Simulation summary

Q: What does GGA-PBEsol give for the solute Ag on the (110) surface of Mo (Im-3m) (unreconstructed, with the step along [1-11], on the vicinal (5 4 -1) surface with terraces 11.5 Å wide, one Ag per 8.1 Å of step, with Ag in place of a step-edge Mo atom) (remark: converged only to about 0.04 eV)?
A: The change in the work function from the clean surface's is 0.01 eV.

Q: What does GGA-PBEsol give for adsorbed atomic S on the (111) surface of Cu (Fm-3m) (unreconstructed, with the A step (close-packed, with a square microfacet), on the vicinal (557) surface with terraces 12.4 Å wide, one S per 7.6 Å of step, with S in the terrace's middle, in an fcc hollow, bonded to 3 Cu of the terrace) (remark: converged only to about 0.04 eV)?
A: The change in the work function from the clean surface's is 0.19 eV.

Task: estimate the GGA-PBEsol result for the Al solute atom at the (0001) surface of hexagonal Ru (P6<sub>3</sub>/mmc) (non-reconstructed (01-19) vicinal with terraces of mean width 10.5 Å bounded alternately by A and B steps, Al dopant on a top-layer Ru site where the lower terrace meets the close-packed A step (square-faceted riser), line density 1 per 8.1 Å of step) (remark: converged only to about 0.04 eV).
Answer: change in the work function from the clean surface's -0.06 eV

Q: What does GGA-PBEsol give for the Cd solute atom at the (111) surface of cubic Pd (Fm-3m) (Cd adatom bound to the {100}-microfaceted (A) step of unreconstructed (557), terrace width 13.4 Å, Cd spacing 8.2 Å along the step) (remark: converged only to about 0.04 eV)?
A: The change in the work function from the clean surface's is -0.22 eV.